Calculated properties

Within TASK on r2SCAN geometries, Zr-substituted GaAs (F-43m, Ga-site dopant fraction 6.25%, dopant concentration 1.4×10²¹ cm⁻³) (periodic dopants in charge state q = 0, undoped lattice parameters from r2SCAN, w/o SOC) (remark: not checked against measurements) is found to have a total spin moment per impurity of 1 μB, a local magnetic moment of Zr of 0.62 μB and a magnetization on the sites adjacent to Zr of -0.10 μB.

Zr-site Ca (Ca(Zr)) in monoclinic ZrO2 (charge -1, spin 1/2, about C1 symmetry, nucleus: Ca with 7 O at 2.21 to 2.42 Å, part of the defect, 2.28 Å from the atom with the most spin) was studied in r2SCAN on HSE06 geometries (remark: this charge is never the stable one), where its ⁴³Ca nuclear quadrupole coupling constant equals -1.48 MHz and its Voronoi atomic spin population ρ equals -0.004 electrons.

Within HSE06 on r2SCAN geometries, a Zn atom (bonded to 4 O; 3.90 Å from the defect) at interstitial H (charge -1; as H on metal; nearest metals Zn at 1.6 Å, Ga at 2.6 Å, Zn at 2.7 Å, Zn at 3.0 Å and Ga at 3.0 Å) in a-GaZnO (Ga:Zn = 1:5) (remark: such values missed their lab check; a learned potential made the glass; usually not the lowest form at this charge; includes a lasting rearrangement of the glass) is found to have an electric quadrupole interaction constant C_Q(⁶⁷Zn) of 14.0 MHz.

An In atom (bonded to 6 O; to 5 O without the defect; 2.98 Å from the defect) at interstitial H (charge -1; as a hydroxyl; nearest metals Zn at 2.3 Å, Zn at 2.4 Å, Ga at 2.6 Å, Zn at 2.6 Å and In at 3.0 Å) in amorphous In-Ga-Zn oxide (In:Ga:Zn = 1:3:6) was studied in DFT (r2SCAN) (remark: not checked against measurements; a learned potential made the glass; metals trap two of the electrons, and in HSE06 such forms are almost never as stable as charge +1; includes a lasting rearrangement of the glass; without the cell's charged background, about 0.2 eV higher per unit of positive charge; with the core hole its sign may differ), where its initial-state indium 1s core-electron binding energy minus its mean value in the film without defects equals 0.04 eV and its initial-state indium 1s core-electron binding energy minus that of the same atom without the defect equals -0.17 eV.

Al–N(CH3)2 bond cleavage in Al(N(CH3)2)(Cp)*, giving Al(Cp)* and N(CH3)2*, on Al-terminated NiAl(100) was studied in harmonic transition-state theory on optB88-vdW//rev-vdW-DF2 (remark: the same calculation in rev-vdW-DF2 missed its lab check on barriers; an adsorbate's ring lies on the surface, and has nearly left its metal), where its log₁₀ of the forward rate constant kf (s⁻¹) at 200 °C equals 1.6, its log₁₀ of the forward rate constant kf (s⁻¹) at 300 °C equals 3.6, its log₁₀ of the forward rate constant kf (s⁻¹) at 400 °C equals 5.0 and its log10(k_rev/s⁻¹) at 300 °C, per site at unit coverages equals 4.5.

Within HISS, an O vacancy near the interface of amorphous SiO2 on amorphous InGaZnO4 (1.5 Å into the amorphous SiO2 from interface 2) (remark: one site in one model; one charge is only metastable; includes a wider rearrangement of the stack; the carrier is trapped on other atoms nearby; the same calculation in HSE06 missed its lab check) is found to have a +1/0 trap level above the valence band edge of amorphous InGaZnO4 of 3.67 eV.

Within PBE0-D3(BJ)/SMD//B3LYP-D4, Si–N bond cleavage in the silicon nitride cluster model Si(NH2)2(OH)-NH2 by two HF molecules in aqueous solution (3 additional explicit water molecules, 1 M preassociated etchant, associative pathway) (remark: this method missed its lab check) is found to have a relative Gibbs energy of the post-reaction complex (25 °C, separated reactants as zero) of -117.6 kJ/mol.

Within r2SCAN ΔSCF on r2SCAN+rVV10 geometries, a C atom (in C3H9Si; bonded to 3 H and Si, and to Ru of the surface; one of 2 alike) of the adsorbed product of the step SiMe3(NMe2) → SiMe3* + NMe2* on clean Ru(0001) surface (coverage = 0.99/nm2) (remark: not checked against measurements; the product may have lower forms) is found to have a core-level C 1s binding-energy shift (relative to C bonded to 3 H and Si in gaseous SiMe3(NMe2), after adding the adsorbate-free surface's work function) of -0.85 eV, an initial-state C 1s CLS (ref.: C bonded to 3 H and Si in gas-phase DMATMS, work function Φ of the adsorbate-free surface added) of 1.98 eV and a C 1s final-state shift relative to C bonded to 3 H and Si in gas-phase DMATMS (vacuum-referenced by adding the adsorbate-free surface's work function) of -2.83 eV.

Within rev-vdW-DF2, an ordered monolayer of the silanetriol C10H7F17O3Si (O-H* + R-Si(OH)3 → O-Si(OH)2R* + H2O, R = 1H,1H,2H,2H-perfluorodecyl) on hydroxylated monoclinic HfO2(001), with 7.6 bridging OH per nm² (remark: not checked against measurements; the silanes aren't cross-linked; a small difference, which magnifies errors) is found to have a ΔE per added molecule (2.53 → 3.79 molecules/nm², ΔE < 0 favorable) of -2.1 eV.

Within HSE06 ΔSCF on r2SCAN geometries, a Zn atom (with a share of the trapped electrons; neighbours O at 1.93, 2.00 and 2.12 Å; nearest metal Ga at 2.56 Å; 1.77 Å from the defect) at an O vacancy (charge 0; the missing O was bonded to 1 Ga and 2 Zn; nearest metals Ga at 1.5 Å, Zn at 1.8 Å, Zn at 2.1 Å, Ga at 2.8 Å and Ga at 3.3 Å) in a-GaZnO (Ga:Zn = 1:1) (remark: not checked against measurements; a learned potential made the glass) is found to have a XPS chemical shift ΔEb of the Zn 2p level relative to its mean in the defect-free film of -0.17 eV.

Within DFT (r2SCAN), an O atom (bonded to 1 Ga and 3 Zn; 3.32 Å from the defect) at an O vacancy (charge +2; the missing O was bonded to 4 Zn; nearest metals Zn at 2.4 Å, Zn at 2.5 Å, Zn at 2.7 Å, Zn at 2.8 Å and Zn at 3.2 Å) in a-GaZnO (Ga:Zn = 1:2) (remark: such values missed their lab check; a learned potential made the glass) is found to have a ¹⁷O QCC (C_Q) of 2.12 MHz and an electric field gradient asymmetry parameter of 0.73.

a shorted capacitor of polar (Pca21) ZrO2 (111) between Co(0001) electrodes (6 cation planes thick, hcp Co strained to fit the film, abrupt single-domain model, polarization counted from cubic fluorite) was studied in PBEsol on r2SCAN+rVV10 geometries (remark: not checked against measurements; an electrode reconstructed), where its through-thickness electric field in the film (positive along P, negative against it) equals 0.2 MV/cm.

Within r2SCAN with HSE06 band edges + a hydrogenic model with r2SCAN's band mass, Ga-site Zn (Zn(Ga)) in ordered Ga0.875Al0.125As (F-43m, no. 216) (ordered alloy, 24g site, CN = 4 (As), mean bond 2.46 Å) (remark: spin-orbit coupling matters here, and is left out; this method missed its lab check) is found to have a (0/-) thermodynamic transition level above the valence band edge of 0.04 eV and a (0/-) thermodynamic transition level below the conduction band edge of 1.45 eV.

Within rev-vdW-DF2, cyclo[C(CHCHO)CHCHCHCH] adsorbed on Rh(100) (remark: this method missed its lab check on binding energies) is found to have a free energy of adsorption with harmonic vibrational contributions at 200 °C and 10 Pa of -3.39 eV, a free energy of adsorption with harmonic vibrational contributions at 300 °C and 10 Pa of -3.07 eV and a free energy of adsorption with harmonic vibrational contributions at 400 °C and 10 Pa of -2.75 eV.

Within DFT (r2SCAN), interstitial Si near the interface of SiO2 on Si(001) (model 3) (Δz = 5.4 Å into Si from interface 1, 4 Si bonded in the +2 state, 4 Si in the -1 state) (remark: one site in one model; shallow levels aren't counted; the defect moves or rebonds away from this site; its depth differs with its charge) is found to have an equilibrium trap charge state with EF at Ev of Si of 2 e and a defect charge state with the Fermi level at the Si conduction band edge of 0.00 e.

Within LAK ΔSCF on r2SCAN geometries, a Zn atom (neighbours O at 1.87, 1.95 and 2.16 Å; H at 1.60 Å; nearest metal Zn at 2.61 Å; 1.6 Å from the defect) at an O vacancy holding two H (charge 0; as two H on metals; the missing O was bonded to 1 In and 2 Zn; nearest metals Zn at 2.0 Å, In at 2.1 Å, Zn at 2.3 Å, In at 3.4 Å and In at 3.4 Å) in a-InZnO (In:Zn = 2:1) (remark: not checked against measurements; a learned potential made the glass) is found to have a XPS chemical shift ΔEb of the Zn 2p level relative to its mean in the defect-free film of 0.28 eV.

Within r2SCAN molecular dynamics, a recoiling Al atom in AlSb (F-43m) (bonded to 4 Sb, 144-atom cell at 0 K, kicked along [-1 1 0.2], 43° from pointing at a bonded neighbour, on a line that passes 0.6 Å from the Al atom 4.3 Å ahead) is found to have a greatest distance of the primary recoil atom from its original site for an initial kinetic energy of 6.91 eV of 3.34 Å, a greatest distance of the primary recoil atom from its original site for an initial kinetic energy of 8.29 eV of 4.14 Å, a greatest distance of the primary recoil atom from its original site for an initial kinetic energy of 9.09 eV of 5.69 Å and a greatest distance of the primary recoil atom from its original site for an initial kinetic energy of 9.95 eV of 5.88 Å.

the reaction MoHCp(CO)3* + H* → MoH(CO)3* + CpH* on Mo(110) precovered with 11.4 H per nm² (supercell area of 1.75 nm²) was studied in rev-vdW-DF2 (remark: this method missed its lab check on clean surfaces' barriers; the barrier may be far too high, as the path may not begin at the reactant's lowest pose; the path's real top is probably higher; only an estimate, as no saddle converged; the clean surface's cell may differ in width; the clean surface's value is doubtful), where its ΔETS relative to the clean surface (gas-phase reference for both) equals 1.72 eV.

Al-site Sc (Sc(Al)) in ordered In0.75Al0.25As (P-43m, no. 215) (ordered alloy) was studied in r2SCAN+rVV10, where its QTAIM charge of the Sc atom with the defect in the 0 charge state equals 1.69 e.

Substitutional Mg paired with substitutional Si (Mg(C)–Si(C)) in diamond (C) (charge +1, spin 1/2, about Cs symmetry, nucleus: Mg with 9 C at 1.82 to 2.12 Å and 1 Si at 2.23 Å, part of the defect, 1.85 Å from the atom with the most spin) was studied in hybrid DFT (HSE06) (remark: probably depends on the cell's size), where its ²⁵Mg quadrupolar coupling constant CQ equals -9.41 MHz, its asymmetry parameter η equals 0.61, its Voronoi atomic spin population ρ equals 0.024 electrons, its p contribution to the site's PAW-sphere spin magnetisation equals 0.010 electrons and its d contribution to the site's PAW-sphere spin magnetisation equals 0.012 electrons.

Within PBE0-D3(BJ)/SMD//B3LYP-D4 with no outer waters, the aqueous conversion of [Pt(C2H4NO2)(OH)(H2O)] (square planar, singlet, ligand bound by 1 amine N and 1 carboxyl O) to [Pt(C2H4NO2)(OH)(H2O)2] (square planar, singlet, ligand bound by 1 amine N) (balanced by liquid water; ligand, in any protonation state: glycinate) (remark: not checked against measurements) is found to have a ΔG°(25 °C) of 35.3 kJ/mol.

Within transition-state theory on RPBE with r2SCAN+rVV10's prefactor, an isolated Co adatom on strained Cu(100) (in-plane εxx = εyy = −3%) (remark: not checked against measurements; the prefactor is assumed, and may be tenfold off) is found to have an atomic exchange rate per path, adatom with surface atom, at 25 °C of 0.00090 s⁻¹, an atomic exchange rate per path, adatom with surface atom, at 100 °C of 1.2 s⁻¹, an atomic exchange rate per path, adatom with surface atom, at 250 °C of 4600 s⁻¹ and an atomic exchange rate per path, adatom with surface atom, at 400 °C of 440000 s⁻¹.

The band of the Mo-Cl stretch of Cl bonded to Mo (one mode per cell) at the reacting site before the step O-H* + (O)2MoCl3* → (O)3MoCl2* + HCl (earlier: MoCl5 binds at O-H and loses Cl as HCl, then the grafted group loses Cl as HCl to another O-H) on amorphous SiO2 with 4.1 OH per nm² (1.5 nm² cell) was studied in DFT (PBEsol) (remark: one small patch, and a learned potential made the glass), where its mean bond distance of the stretching bonds equals 2.237 Å.

Within harmonic transition-state theory on rev-vdW-DF2, the reaction Si2Cl6* → 2 SiCl3* on Ni/Si-terminated NiSi(111) precovered with 1.9 (EtCp) per nm² (supercell area of 1.54 nm²) (remark: this method missed its lab check on clean surfaces' barriers; a lower path, on which other bonds change too, may exist; no saddle, and the path may rise further; may be too fast, as any rise to the separated fragments isn't counted) is found to have a log₁₀ of the forward rate constant kf (s⁻¹) at 200 °C of 2.5, a log₁₀ of the forward rate constant kf (s⁻¹) at 300 °C of 4.6, a log₁₀ of the forward rate constant kf (s⁻¹) at 400 °C of 6.0 and a base-10 logarithm of the reaction probability per incident gas molecule at 300 °C, if not blocked by the layer of -7.5.

an isolated Sb atom adsorbed at the B-type ledge of Ti(0001) (triangular microfacet geometry) was studied in r2SCAN+rVV10, where its energy change on moving from the terrace to the foot of the step equals -0.727 eV.

Within r2SCAN+rVV10 on rev-vdW-DF2 geometries, an ordered monolayer of the carboxylic acid C13H23F3O2 (R-COOH → RCOO* + H*, R = 12,12,12-trifluorododecyl, H* on a surface anion) on bare rutile TiO2(110) (remark: this kind of calculation missed its lab check; sensitive to the slab's thickness; at one density or more, not every molecule is bonded to the surface; at one density or more, protons moved, so the layer isn't quite the equation's product) is found to have a surface density that minimises the energy per adsorbed molecule (2.61, 3.49 and 3.92 compared) of 2.61 molecules/nm².

the homogeneous gas reaction in which Mo(C6H6)(CO)2 oxidatively adds SiH2Cl2 to afford MoH(SiHCl2)(C6H6)(CO)2 was studied in ωB97M-V//ωB97X-D3(BJ) (remark: this method missed its lab check on transition metals' reaction enthalpies; the bond is only partly broken in the product), where its molar reaction enthalpy ΔrH at T = 298 K equals -169.5 kJ/mol, its Gibbs free energy change for the reaction at 100 °C and 1 bar equals -100.7 kJ/mol, its Gibbs free energy change for the reaction at 200 °C and 1 bar equals -81.7 kJ/mol, its Gibbs free energy change for the reaction at 300 °C and 1 bar equals -62.7 kJ/mol and its Gibbs free energy change for the reaction at 400 °C and 1 bar equals -43.9 kJ/mol.

Within r2SCAN+rVV10 on rev-vdW-DF2 geometries, an ordered monolayer of the sulfonic acid C18H38O3S (R-SO3H → RSO3* + H*, R = octadecyl, H* on a surface anion) on pristine AlN(10-10) (3.24 molecules/nm², 1 per cell) (remark: not checked against measurements) is found to have a per-molecule reaction energy ΔEr (from the uncoated surface and gaseous reactant, ΔEr < 0 favorable) of -6.62 eV.

Within DFT (r2SCAN), C-site F paired with a Si-on-C antisite defect (F(C)–Si(C)) in 4H-SiC (lowest-energy configuration for each charge state) (remark: not checked against measurements) is found to have a (+/0) thermodynamic transition level above the valence band edge of 2.37 eV, a ∂(ε(+1/0) − E_VBM)/∂P of 12 meV/GPa and a pressure coefficient of EC − ε(+1/0) of -10 meV/GPa.

K diffusion by exchange with a vacancy in TaSi2 (P6_222, no. 180) (substitutional on the Si site, paired with a Si vacancy, chemical potentials limited by the elemental phases or spontaneous vacancy formation, competing compounds neglected) was studied in PBEsol on r2SCAN geometries (remark: the same calculation in r2SCAN missed its lab check; diffusion in real samples may be far faster), where its activation energy of diffusion with equilibrium vacancies, Ta-rich equals 2.04 eV and its activation energy of diffusion with equilibrium vacancies, Si-rich equals 2.91 eV.

the elementary step Ti(CH3)Cl* → Ti(CH3)* + Cl* on Al3Ti(110) (Al termination) with Al(CH3) pre-adsorbed at 5.7 per nm² (supercell area of 1.4 nm²) was studied in optB88-vdW//rev-vdW-DF2 (remark: the same calculation in rev-vdW-DF2 missed its lab check on clean surfaces' barriers; an adsorbed state may be short-lived; the layer has a lower arrangement that the search missed; the barrier may be too high, as the path starts above the reactants' lowest state; the layer rearranges into a higher form than its reference, and a lower one may exist; the search may have missed a lower arrangement of the layer), where its reverse activation energy relative to the separately adsorbed products equals 0.68 eV.

Within r2SCAN on PBEsol geometries, site-exchange disorder in VAl3 (I4/mmm, no. 139) (D022 structure, Bragg-Williams order parameter 0.00 (1 = perfect order, 0 = random), initialized ferromagnetically) (remark: some moments ended antiparallel, which may not be the lowest order; a cell changed shape, which a film might not allow; this functional tends to overestimate metals' moments) is found to have an average local moment magnitude of 0.11 μB and a max. abs. site magnetic moment of 1.46 μB.